Calculated properties

Compound & System & Functional & Result \\
\hline
an isolated pair of neutral Mg and Os atoms & lowest electronic state found & scalar-relativistic r2SCAN & energy of the second-lowest electron configuration found relative to the lowest at r = 0.6 Å 0.27 eV; energy of the second-lowest electron configuration found relative to the lowest at r = 0.7 Å 0.47 eV; energy of the second-lowest electron configuration found relative to the lowest at r = 0.8 Å 0.51 eV; energy of the second-lowest electron configuration found relative to the lowest at r = 0.9 Å 0.32 eV; energy of the second-lowest electron configuration found relative to the lowest at r = 1.2 Å 0.91 eV; energy of the second-lowest electron configuration found relative to the lowest at r = 1.3 Å 0.33 eV \\
pair of neutral V and Kr atoms in vacuum & lowest-energy electronic state found & scalar-relativistic r2SCAN & energy of the second-lowest electron configuration found relative to the lowest at r = 1.4 Å 0.13 eV; energy of the second-lowest electron configuration found relative to the lowest at r = 1.5 Å 0.23 eV; energy of the second-lowest electron configuration found relative to the lowest at r = 1.6 Å 0.25 eV; energy of the second-lowest electron configuration found relative to the lowest at r = 1.8 Å 0.36 eV; energy of the second-lowest electron configuration found relative to the lowest at r = 2 Å 0.47 eV; energy of the second-lowest electron configuration found relative to the lowest at r = 2.2 Å 0.44 eV \\
an isolated pair of neutral Mg and Rb atoms & lowest electronic state found & scalar-relativistic r2SCAN & energy of the second-lowest electron configuration found relative to the lowest at r = 0.25 Å 0.03 eV; energy of the second-lowest electron configuration found relative to the lowest at r = 0.3 Å 0.85 eV; energy of the second-lowest electron configuration found relative to the lowest at r = 0.35 Å 0.47 eV; energy of the second-lowest electron configuration found relative to the lowest at r = 0.4 Å 0.77 eV; energy of the second-lowest electron configuration found relative to the lowest at r = 0.5 Å 0.88 eV; energy of the second-lowest electron configuration found relative to the lowest at r = 0.6 Å 0.24 eV \\
pair of neutral Ca and Mo atoms in vacuum & lowest-energy electronic state found & scalar-relativistic r2SCAN & energy of the second-lowest electron configuration found relative to the lowest at r = 0.3 Å 0.58 eV; energy of the second-lowest electron configuration found relative to the lowest at r = 0.35 Å 0.67 eV; energy of the second-lowest electron configuration found relative to the lowest at r = 0.4 Å 0.63 eV; energy of the second-lowest electron configuration found relative to the lowest at r = 0.45 Å 0.14 eV; energy of the second-lowest electron configuration found relative to the lowest at r = 1 Å 0.29 eV; energy of the second-lowest electron configuration found relative to the lowest at r = 1.1 Å 0.44 eV \\
an isolated pair of neutral Rb and Ba atoms & lowest electronic state found & scalar-relativistic r2SCAN & energy of the second-lowest electron configuration found relative to the lowest at r = 1.2 Å 0.09 eV; energy of the second-lowest electron configuration found relative to the lowest at r = 1.3 Å 0.18 eV; energy of the second-lowest electron configuration found relative to the lowest at r = 1.4 Å 0.65 eV; energy of the second-lowest electron configuration found relative to the lowest at r = 1.5 Å 0.25 eV; energy of the second-lowest electron configuration found relative to the lowest at r = 1.6 Å 0.20 eV; energy of the second-lowest electron configuration found relative to the lowest at r = 1.8 Å 0.29 eV \\
pair of neutral As and Pd atoms in vacuum & lowest-energy electronic state found & scalar-relativistic r2SCAN & energy of the second-lowest electron configuration found relative to the lowest at r = 1.3 Å 0.47 eV; energy of the second-lowest electron configuration found relative to the lowest at r = 1.4 Å 0.20 eV; energy of the second-lowest electron configuration found relative to the lowest at r = 1.5 Å 0.03 eV; energy of the second-lowest electron configuration found relative to the lowest at r = 1.6 Å 0.06 eV; energy of the second-lowest electron configuration found relative to the lowest at r = 1.8 Å 0.07 eV; energy of the second-lowest electron configuration found relative to the lowest at r = 2 Å 0.05 eV \\
an isolated pair of neutral S and Au atoms & lowest electronic state found & scalar-relativistic r2SCAN & energy of the second-lowest electron configuration found relative to the lowest at r = 0.6 Å 0.98 eV; energy of the second-lowest electron configuration found relative to the lowest at r = 0.9 Å 0.78 eV; energy of the second-lowest electron configuration found relative to the lowest at r = 1 Å 0.75 eV \\
pair of neutral Tc and Rh atoms in vacuum & lowest-energy electronic state found & scalar-relativistic r2SCAN & energy of the second-lowest electron configuration found relative to the lowest at r = 1.5 Å 0.19 eV; energy of the second-lowest electron configuration found relative to the lowest at r = 1.6 Å 0.21 eV; energy of the second-lowest electron configuration found relative to the lowest at r = 1.8 Å 0.12 eV; energy of the second-lowest electron configuration found relative to the lowest at r = 2 Å 0.40 eV \\
an isolated pair of neutral Hg and Pb atoms & lowest electronic state found & scalar-relativistic r2SCAN & energy of the second-lowest electron configuration found relative to the lowest at r = 2.2 Å 0.93 eV; energy of the second-lowest electron configuration found relative to the lowest at r = 2.4 Å 0.95 eV; energy of the second-lowest electron configuration found relative to the lowest at r = 2.6 Å 0.78 eV; energy of the second-lowest electron configuration found relative to the lowest at r = 2.8 Å 0.57 eV \\
pair of neutral Ni and Ge atoms in vacuum & lowest-energy electronic state found & scalar-relativistic r2SCAN & energy of the second-lowest electron configuration found relative to the lowest at r = 0.25 Å 0.21 eV; energy of the second-lowest electron configuration found relative to the lowest at r = 0.3 Å 0.21 eV; energy of the second-lowest electron configuration found relative to the lowest at r = 0.35 Å 0.66 eV; energy of the second-lowest electron configuration found relative to the lowest at r = 0.4 Å 0.09 eV; energy of the second-lowest electron configuration found relative to the lowest at r = 0.45 Å 0.13 eV; energy of the second-lowest electron configuration found relative to the lowest at r = 0.5 Å 0.45 eV \\
an isolated pair of neutral Ru atoms & lowest electronic state found & scalar-relativistic r2SCAN & energy of the second-lowest electron configuration found relative to the lowest at r = 0.8 Å 0.57 eV; energy of the second-lowest electron configuration found relative to the lowest at r = 0.9 Å 0.40 eV; energy of the second-lowest electron configuration found relative to the lowest at r = 1 Å 0.09 eV; energy of the second-lowest electron configuration found relative to the lowest at r = 1.1 Å 0.14 eV; energy of the second-lowest electron configuration found relative to the lowest at r = 1.2 Å 0.30 eV; energy of the second-lowest electron configuration found relative to the lowest at r = 1.3 Å 0.11 eV \\
pair of neutral Te and W atoms in vacuum & lowest-energy electronic state found & scalar-relativistic r2SCAN & energy of the second-lowest electron configuration found relative to the lowest at r = 0.45 Å 0.85 eV; energy of the second-lowest electron configuration found relative to the lowest at r = 0.5 Å 0.42 eV; energy of the second-lowest electron configuration found relative to the lowest at r = 1.4 Å 0.31 eV; energy of the second-lowest electron configuration found relative to the lowest at r = 1.5 Å 0.08 eV; energy of the second-lowest electron configuration found relative to the lowest at r = 1.6 Å 0.68 eV; energy of the second-lowest electron configuration found relative to the lowest at r = 1.8 Å 0.48 eV \\
an isolated pair of neutral Co and I atoms & lowest electronic state found & scalar-relativistic r2SCAN & energy of the second-lowest electron configuration found relative to the lowest at r = 1.6 Å 0.08 eV; energy of the second-lowest electron configuration found relative to the lowest at r = 1.8 Å 0.18 eV; energy of the second-lowest electron configuration found relative to the lowest at r = 2 Å 0.24 eV; energy of the second-lowest electron configuration found relative to the lowest at r = 2.2 Å 0.27 eV \\
pair of neutral Mn and Ag atoms in vacuum & lowest-energy electronic state found & scalar-relativistic r2SCAN & energy of the second-lowest electron configuration found relative to the lowest at r = 1.4 Å 0.70 eV; energy of the second-lowest electron configuration found relative to the lowest at r = 1.5 Å 0.13 eV; energy of the second-lowest electron configuration found relative to the lowest at r = 1.6 Å 0.74 eV; energy of the second-lowest electron configuration found relative to the lowest at r = 1.8 Å 0.90 eV; energy of the second-lowest electron configuration found relative to the lowest at r = 2 Å 0.96 eV \\
pair of neutral Co and Pb atoms in vacuum & lowest-energy electronic state found & scalar-relativistic r2SCAN & energy of the second-lowest electron configuration found relative to the lowest at r = 0.4 Å 0.37 eV; energy of the second-lowest electron configuration found relative to the lowest at r = 0.45 Å 0.72 eV; energy of the second-lowest electron configuration found relative to the lowest at r = 0.7 Å 0.60 eV; energy of the second-lowest electron configuration found relative to the lowest at r = 0.8 Å 0.87 eV; energy of the second-lowest electron configuration found relative to the lowest at r = 1 Å 0.53 eV; energy of the second-lowest electron configuration found relative to the lowest at r = 1.2 Å 0.33 eV \\
pair of neutral Rb and Tc atoms in vacuum & lowest-energy electronic state found & scalar-relativistic r2SCAN & energy of the second-lowest electron configuration found relative to the lowest at r = 1.5 Å 0.03 eV; energy of the second-lowest electron configuration found relative to the lowest at r = 1.6 Å 0.04 eV; energy of the second-lowest electron configuration found relative to the lowest at r = 1.8 Å 0.36 eV; energy of the second-lowest electron configuration found relative to the lowest at r = 2 Å 0.27 eV; energy of the second-lowest electron configuration found relative to the lowest at r = 2.2 Å 0.03 eV; energy of the second-lowest electron configuration found relative to the lowest at r = 2.4 Å 0.15 eV \\
pair of neutral Be and Mg atoms in vacuum & lowest-energy electronic state found & scalar-relativistic r2SCAN & energy of the second-lowest electron configuration found relative to the lowest at r = 0.3 Å 0.40 eV; energy of the second-lowest electron configuration found relative to the lowest at r = 0.35 Å 0.85 eV; energy of the second-lowest electron configuration found relative to the lowest at r = 0.4 Å 0.75 eV; energy of the second-lowest electron configuration found relative to the lowest at r = 0.45 Å 0.53 eV; energy of the second-lowest electron configuration found relative to the lowest at r = 0.5 Å 0.29 eV; energy of the second-lowest electron configuration found relative to the lowest at r = 0.6 Å 0.23 eV \\
pair of neutral Zn and Hf atoms in vacuum & lowest-energy electronic state found & scalar-relativistic r2SCAN & energy of the second-lowest electron configuration found relative to the lowest at r = 0.35 Å 0.48 eV; energy of the second-lowest electron configuration found relative to the lowest at r = 0.6 Å 0.73 eV; energy of the second-lowest electron configuration found relative to the lowest at r = 0.9 Å 0.91 eV; energy of the second-lowest electron configuration found relative to the lowest at r = 1 Å 0.49 eV; energy of the second-lowest electron configuration found relative to the lowest at r = 1.1 Å 0.05 eV; energy of the second-lowest electron configuration found relative to the lowest at r = 1.2 Å 0.30 eV \\
an isolated pair of neutral K and Ta atoms & lowest electronic state found & scalar-relativistic r2SCAN & energy of the second-lowest electron configuration found relative to the lowest at r = 0.3 Å 0.62 eV; energy of the second-lowest electron configuration found relative to the lowest at r = 0.35 Å 0.41 eV; energy of the second-lowest electron configuration found relative to the lowest at r = 0.5 Å 0.98 eV; energy of the second-lowest electron configuration found relative to the lowest at r = 0.6 Å 0.47 eV; energy of the second-lowest electron configuration found relative to the lowest at r = 0.7 Å 0.27 eV; energy of the second-lowest electron configuration found relative to the lowest at r = 0.8 Å 0.92 eV \\
pair of neutral Na and Ge atoms in vacuum & lowest-energy electronic state found & scalar-relativistic r2SCAN & energy of the second-lowest electron configuration found relative to the lowest at r = 0.25 Å 0.61 eV; energy of the second-lowest electron configuration found relative to the lowest at r = 0.3 Å 0.76 eV; energy of the second-lowest electron configuration found relative to the lowest at r = 0.45 Å 0.26 eV; energy of the second-lowest electron configuration found relative to the lowest at r = 0.7 Å 0.70 eV; energy of the second-lowest electron configuration found relative to the lowest at r = 0.8 Å 0.36 eV; energy of the second-lowest electron configuration found relative to the lowest at r = 0.9 Å 0.18 eV \\
an isolated pair of neutral Zr and Os atoms & lowest electronic state found & scalar-relativistic r2SCAN & energy of the second-lowest electron configuration found relative to the lowest at r = 0.35 Å 0.26 eV; energy of the second-lowest electron configuration found relative to the lowest at r = 0.4 Å 0.23 eV; energy of the second-lowest electron configuration found relative to the lowest at r = 0.45 Å 0.03 eV; energy of the second-lowest electron configuration found relative to the lowest at r = 0.5 Å 0.45 eV; energy of the second-lowest electron configuration found relative to the lowest at r = 0.6 Å 0.11 eV; energy of the second-lowest electron configuration found relative to the lowest at r = 0.7 Å 0.35 eV \\
pair of neutral H and Ru atoms in vacuum & lowest-energy electronic state found & scalar-relativistic r2SCAN & energy of the second-lowest electron configuration found relative to the lowest at r = 0.25 Å 0.05 eV; energy of the second-lowest electron configuration found relative to the lowest at r = 0.3 Å 0.15 eV; energy of the second-lowest electron configuration found relative to the lowest at r = 0.35 Å 0.35 eV; energy of the second-lowest electron configuration found relative to the lowest at r = 0.4 Å 0.52 eV; energy of the second-lowest electron configuration found relative to the lowest at r = 0.45 Å 0.65 eV; energy of the second-lowest electron configuration found relative to the lowest at r = 0.5 Å 0.74 eV \\
pair of neutral S and Zr atoms in vacuum & lowest-energy electronic state found & scalar-relativistic r2SCAN & energy of the second-lowest electron configuration found relative to the lowest at r = 1.6 Å 0.22 eV; energy of the second-lowest electron configuration found relative to the lowest at r = 1.8 Å 0.36 eV; energy of the second-lowest electron configuration found relative to the lowest at r = 2 Å 0.58 eV \\
pair of neutral Br and Ru atoms in vacuum & lowest-energy electronic state found & scalar-relativistic r2SCAN & energy of the second-lowest electron configuration found relative to the lowest at r = 1.3 Å 0.12 eV; energy of the second-lowest electron configuration found relative to the lowest at r = 1.4 Å 0.20 eV; energy of the second-lowest electron configuration found relative to the lowest at r = 1.5 Å 0.20 eV; energy of the second-lowest electron configuration found relative to the lowest at r = 1.6 Å 0.57 eV; energy of the second-lowest electron configuration found relative to the lowest at r = 1.8 Å 0.61 eV; energy of the second-lowest electron configuration found relative to the lowest at r = 2 Å 0.29 eV \\
system of two uncharged V atoms in free space & lowest-energy electronic state found & scalar-relativistic r2SCAN & energy of the second-lowest electron configuration found relative to the lowest at r = 1.2 Å 0.42 eV; energy of the second-lowest electron configuration found relative to the lowest at r = 1.3 Å 0.08 eV; energy of the second-lowest electron configuration found relative to the lowest at r = 1.4 Å 0.13 eV; energy of the second-lowest electron configuration found relative to the lowest at r = 1.5 Å 0.49 eV; energy of the second-lowest electron configuration found relative to the lowest at r = 1.6 Å 0.02 eV \\
pair of neutral Y and Te atoms in vacuum & lowest-energy electronic state found & scalar-relativistic r2SCAN & energy of the second-lowest electron configuration found relative to the lowest at r = 1.4 Å 0.66 eV; energy of the second-lowest electron configuration found relative to the lowest at r = 1.5 Å 0.01 eV; energy of the second-lowest electron configuration found relative to the lowest at r = 1.6 Å 0.30 eV; energy of the second-lowest electron configuration found relative to the lowest at r = 1.8 Å 0.76 eV; energy of the second-lowest electron configuration found relative to the lowest at r = 2.4 Å 0.96 eV \\
pair of neutral H and Rb atoms in vacuum & lowest-energy electronic state found & scalar-relativistic r2SCAN & energy of the second-lowest electron configuration found relative to the lowest at r = 0.1 Å 0.91 eV; energy of the second-lowest electron configuration found relative to the lowest at r = 0.125 Å 0.81 eV; energy of the second-lowest electron configuration found relative to the lowest at r = 0.15 Å 0.78 eV; energy of the second-lowest electron configuration found relative to the lowest at r = 0.2 Å 0.84 eV; energy of the second-lowest electron configuration found relative to the lowest at r = 0.25 Å 0.91 eV; energy of the second-lowest electron configuration found relative to the lowest at r = 0.3 Å 0.94 eV \\
pair of neutral Sn and Os atoms in vacuum & lowest-energy electronic state found & scalar-relativistic r2SCAN & energy of the second-lowest electron configuration found relative to the lowest at r = 0.4 Å 0.10 eV; energy of the second-lowest electron configuration found relative to the lowest at r = 0.45 Å 0.84 eV; energy of the second-lowest electron configuration found relative to the lowest at r = 0.5 Å 0.56 eV; energy of the second-lowest electron configuration found relative to the lowest at r = 1.5 Å 0.22 eV; energy of the second-lowest electron configuration found relative to the lowest at r = 1.6 Å 0.60 eV; energy of the second-lowest electron configuration found relative to the lowest at r = 1.8 Å 0.04 eV \\
pair of neutral Cl and Ta atoms in vacuum & lowest-energy electronic state found & scalar-relativistic r2SCAN & energy of the second-lowest electron configuration found relative to the lowest at r = 1.3 Å 0.71 eV; energy of the second-lowest electron configuration found relative to the lowest at r = 1.4 Å 0.71 eV; energy of the second-lowest electron configuration found relative to the lowest at r = 1.5 Å 0.66 eV; energy of the second-lowest electron configuration found relative to the lowest at r = 1.6 Å 0.47 eV; energy of the second-lowest electron configuration found relative to the lowest at r = 1.8 Å 0.14 eV; energy of the second-lowest electron configuration found relative to the lowest at r = 2 Å 0.07 eV \\
pair of neutral Rh and Os atoms in vacuum & lowest-energy electronic state found & scalar-relativistic r2SCAN & energy of the second-lowest electron configuration found relative to the lowest at r = 1.8 Å 0.01 eV; energy of the second-lowest electron configuration found relative to the lowest at r = 2 Å 0.23 eV; energy of the second-lowest electron configuration found relative to the lowest at r = 2.2 Å 0.36 eV \\
pair of neutral Al and Y atoms in vacuum & lowest-energy electronic state found & scalar-relativistic r2SCAN & energy of the second-lowest electron configuration found relative to the lowest at r = 1.2 Å 0.42 eV; energy of the second-lowest electron configuration found relative to the lowest at r = 1.3 Å 0.79 eV; energy of the second-lowest electron configuration found relative to the lowest at r = 1.4 Å 0.91 eV; energy of the second-lowest electron configuration found relative to the lowest at r = 1.5 Å 0.87 eV; energy of the second-lowest electron configuration found relative to the lowest at r = 1.6 Å 0.73 eV; energy of the second-lowest electron configuration found relative to the lowest at r = 1.8 Å 0.32 eV \\
pair of neutral Se and Sn atoms in vacuum & lowest-energy electronic state found & scalar-relativistic r2SCAN & energy of the second-lowest electron configuration found relative to the lowest at r = 0.3 Å 0.19 eV; energy of the second-lowest electron configuration found relative to the lowest at r = 0.4 Å 0.10 eV; energy of the second-lowest electron configuration found relative to the lowest at r = 0.45 Å 0.21 eV; energy of the second-lowest electron configuration found relative to the lowest at r = 0.5 Å 0.70 eV; energy of the second-lowest electron configuration found relative to the lowest at r = 0.6 Å 0.42 eV; energy of the second-lowest electron configuration found relative to the lowest at r = 0.7 Å 0.15 eV \\